{"compound": "α-cristobalite SiO2(101) surface with 2.4 OSi(CH3)3 and 2.4 OH groups per nm²", "system": "surface Si atom (bonded to O and 2 C, and to O of the adsorbate; 1.4 Å below the adsorbate-free surface's top heavy atom) beside reacted acetylacetone (enol) (turned into C6H11O2 (with CH3 from the slab, on Si)), coverage 0.61 per nm²", "method": "r2SCAN+rVV10", "remark": "one of several forms of this termination; other products may be lower", "bond length Si-O [Å]": 1.65, "bond length Si-C [Å]": 1.85, "bond length Si-O (to the adsorbate) [Å]": 1.64}